Simulation summary

With HSE06, we obtain for Al on Hf's site next to Ta on Hf's site in monoclinic HfO2 (P21/c) (in its lowest form at each charge) (remark: the pair may not be bound; the supercell may bias an open shell's anisotropy; not checked against measurements) a variation in defect formation energy with Fermi level at the top of the valence band, charge state -2, isotropic volume change of -1.5% of -30 meV, a variation in defect formation energy with Fermi level at the top of the valence band, charge state -2, isotropic volume change of +1.5% of 71 meV, a change in defect formation energy at -2% biaxial strain in the (001) plane for charge state -2, with the Fermi level at the VBM of -247 meV, a change in defect formation energy at +2% biaxial strain in the (001) plane for charge state -2, with the Fermi level at the VBM of 200 meV, a change in defect formation energy at -1% strain under uniaxial stress along [100], charge state -2, Fermi level at the VBM of 73 meV and a change in defect formation energy at +1% strain under uniaxial stress along [100], charge state -2, Fermi level at the VBM of -64 meV.
Calculations on a Te-on-O substitution (Te_O) in monoclinic ZrO2 (No. 14) (charge -1, spin 1/2, on the O site with 3 Zr at a mean 2.09 Å, about C1 symmetry, nucleus: Zr with 7 O at 2.06 to 2.26 Å, 3.22 Å from the atom with the most spin) with DD-PBE0 on HSE06 geometries (remark: hardly checked against measurements for such a metal; the orbital term is left out, and may be large; the isotropic part lacks core polarization) yield a b(⁹¹Zr) (axial hf coupling, A∥ = a + 2b) of -1.03 MHz.
With r2SCAN ΔSCF on r2SCAN+rVV10 geometries, we obtain for a surface O atom (bonded to Si, and to Ga of the adsorbate; accepting an H bond from O; 0.4 Å below the adsorbate-free surface's top heavy atom) beside the adsorbed product of the step O-GaEt2* + O3 → O-GaEt(CH2CH2-OOOH)* (earlier: GaEt3 binds at O-H and loses Et as C2H6) on low-cristobalite SiO2 (101) facet terminated by single silanols at 4.9/nm² (coverage 0.61 per nm²) (remark: its lab check passed, but had no case like this; the product may have lower forms) an O 1s core ionization energy (relative to the vacuum level of the surface with no adsorbate, calibrated using one experimental peak) of 536.57 eV, an O 1s binding energy shift relative to the substrate peak of -1.40 eV, an initial-state O 1s chemical shift referenced to the substrate signal of -0.84 eV and an O 1s XPS shift due to final-state effects, measured from the substrate's own peak of -0.56 eV.
With HISS, we obtain for an Ag-on-Ge substitution (Ag_Ge) in argutite (GeO2) (net spin 1 μB at charge 0 and 2 μB at charge -1) (remark: such values missed their lab check) a vertical optical emission energy, conduction band to defect, charge 0 before capture of 2.20 eV, a vertical optical transition energy for electron ionization at q = -1 of 4.26 eV, a vertical transition energy for radiative hole capture, initial charge state -1 of 0.78 eV and a vertical excitation energy from the VBM to the defect level, initial charge state 0 of 2.84 eV.
With TASK on r2SCAN geometries, we obtain for InAlP2 (P-4m2) with S on 1.56% of the P sites (3.4×10²⁰ cm⁻³) (ordered alloy, periodic array of neutral dopants, at the undoped r2SCAN lattice, no spin-orbit coupling) (remark: not checked against measurements) a ΔE of the lowest split CBM level (doped minus undoped) of -0.136 eV, an unfolded spectral weight of the lowest component of the split conduction band minimum of 28 %, a conduction band edge shift ΔEc on doping (second-lowest split level) of 0.007 eV and a Bloch spectral weight of the next-to-lowest level of the split CB edge of 70 %.
Calculations on substitutional carbon (C_O) near the interface in an amorphous HfO2-on-InGa3Zn2O8 stack, both layers amorphous (1.9 Å into the amorphous InGa3Zn2O8 from interface 1) with TASK (remark: one site in one model; a metastable level in HSE06; the glass itself may hold the carrier; includes a wider rearrangement of the stack; the same calculation in HSE06 missed its lab check) yield a (+3/+2) charge transition level above the VBM of amorphous InGa3Zn2O8 of 1.88 eV and a (-1/-2) charge transition level above the VBM of amorphous InGa3Zn2O8 of 2.07 eV.
Calculations on the gas-phase dissociation MgH(NEt2) → Mg(NEt2) + H with B2GP-PLYP-D3(BJ)//ωB97X-D3(BJ) (remark: not checked against measurements) yield a D_0 of 2.92 eV.
Calculations on a Cl atom (in Cl3Si; bonded to Si, and to Pd of the surface) of reacted Si2Cl6 (split into Cl3Si (on Pd), 2 × Cl (on Pd) and ClSi (on Pd)) on bare Pd(111) (coverage 0.95 per nm²) with RPBE ΔSCF on r2SCAN+rVV10 geometries (remark: not checked against measurements; other products may be lower) yield a Cl 2p3/2 binding energy shift relative to Cl bonded to Si in gas-phase Si2Cl6 (work function of the adsorbate-free surface added) of -3.03 eV.
With r2SCAN+rVV10, we obtain for the Ruddlesden–Popper (RP) compound Ba5Sn4O13 (stress-free) (remark: not checked against measurements) a reaction energy from 4 perovskite BaSnO3 and 1 rock-salt BaO of -456.2 meV per formula unit.
Calculations on Mg on Al's site next to Y on Al's site in alpha-Al2O3 (R-3c) (charge +1, spin 1, about C1 symmetry, nucleus: O with 4 Al at 1.88 to 2.05 Å, 2.44 Å from the atom with the most spin) with PBEsol on HSE06 geometries yield a ¹⁷O A_iso of -6.66 MHz, an anisotropic ¹⁷O hyperfine coupling constant b (A∥ = a + 2b) of -15.4 MHz, a ¹⁷O NQCC of -1.47 MHz and a spin density integrated over the atom's Voronoi cell of 0.190 electrons.
With DD-PBE0, we obtain for N on O's site in amorphous In-Ga oxide (In:Ga = 1:5) (at an O site originally bonded to Ga at 1.84 Å, Ga at 1.91 Å, Ga at 1.95 Å) (remark: a learned potential made the glass; not checked against measurements, and a related check on crystals missed; a single hole may be bound too weakly; one site in one model) a correlation energy U of 0.06 eV.
Calculations on Pt on In's site in InAl7N8 (Cm) (an ordered alloy, with chemical potentials relative to the elements of -1.88 eV for Pt and 0 eV for In) with r2SCAN with HSE06 band edges (remark: an unsure finite-size correction; not checked against measurements) yield a charge-state +3 formation energy (EF at the VB maximum) of 3.13 eV and a charge-state -3 formation energy (EF at the VB maximum) of 16.65 eV.